Task: estimate the r²SCAN+rVV10 result for NaAlTeS [#15].
Answer: G-modulus 9 GPa and modulus of elasticity in tension 24 GPa

Q: What does DFT (r2SCAN) give for RbRhGe [#129]?
A: The G-modulus is 7 GPa and the modulus of elasticity in tension is 18 GPa.

Task: estimate the DFT (r2SCAN) result for α-HgCrO₄.
Answer: G-modulus 15 GPa and modulus of elasticity in tension 38 GPa

Task: estimate the DFT (r2SCAN) result for TaSi2N4 [P63/mmc].
Answer: G-modulus 81 GPa and modulus of elasticity in tension 195 GPa

Task: estimate the r²SCAN+rVV10 result for AgCuMgSiTe4 [Pc].
Answer: G-modulus 17 GPa and modulus of elasticity in tension 47 GPa

Q: What does r²SCAN+rVV10 give for InRh₁₂Sb₁₀Se₁₃ [#143]?
A: The G-modulus is 70 GPa and the modulus of elasticity in tension is 177 GPa.

Task: estimate the DFT (r2SCAN) result for Be₃GePN₅ [#5].
Answer: G-modulus 175 GPa and modulus of elasticity in tension 417 GPa

Q: What does r²SCAN+rVV10 give for Ba₄Sr₁₂LaAsS₁₆ [#87]?
A: The G-modulus is 33 GPa and the modulus of elasticity in tension is 83 GPa.

Task: estimate the DFT (r2SCAN) result for NiIr₄ [#87].
Answer: G-modulus 186 GPa and modulus of elasticity in tension 472 GPa

Q: What does r²SCAN+U give for Gd7Cu16TaO32 [P1]?
A: The G-modulus is 62 GPa and the modulus of elasticity in tension is 164 GPa.

Task: estimate the DFT (r2SCAN) result for NaSc₇Ta₄WC₉F₆ [#8].
Answer: G-modulus 67 GPa and modulus of elasticity in tension 161 GPa

Q: What does DFT (r2SCAN) give for MnNi5 [Cmmm]?
A: The G-modulus is 100 GPa and the modulus of elasticity in tension is 257 GPa.

Q: What does DFT (r2SCAN) give for Ni₆Cd₂TlSn₂ [#166]?
A: The G-modulus is 49 GPa and the modulus of elasticity in tension is 128 GPa.

Task: estimate the DFT (r2SCAN) result for BaCa₄Pt₂In [#12].
Answer: G-modulus 17 GPa and modulus of elasticity in tension 44 GPa

Q: What does r²SCAN+rVV10 give for OsSiS [P21/c]?
A: The G-modulus is 137 GPa and the modulus of elasticity in tension is 331 GPa.

Q: What does DFT (r2SCAN) give for FeNi₈Ga₃ [#123]?
A: The G-modulus is 89 GPa and the modulus of elasticity in tension is 231 GPa.